According to r2SCAN meta-GGA, a (10-1)-oriented β-CaSiO3 surface [P-1] (top layer O (out of Ca2O), then 2 Ca (out of Ca2O) and O) has a filled surface states above valence top of 0.25 eV, an empty surface states below conduction bottom of 0.88 eV and a tensile surface stress averaged over directions of -1.0 N/m.
According to r²SCAN+U, a (100)-oriented surface of thulium iron oxide TmFeO3 [Pnma] (top layer 2 O, then Tm) (remark: 4f levels left out) has a filled surface states above valence top of 0.18 eV and a tensile surface stress averaged over directions of 0.9 N/m.
At the r²SCAN+rVV10 level, a (10-11)-oriented surface of sodium lanthanum osmium iodide NaLa6OsI12 [R-3] (top layer half a plane of Na, then I) shows a filled surface states above valence top of 0.30 eV, an empty surface states below conduction bottom of 0.18 eV and a tensile surface stress averaged over directions of -0.1 N/m.
At the r2SCAN meta-GGA level, a (10-11)-oriented InSiO3 surface [P-31m] (top layer O, then O and In) shows a filled surface states above valence top of 0.22 eV, an empty surface states below conduction bottom of 0.41 eV and a tensile surface stress averaged over directions of 0.3 N/m.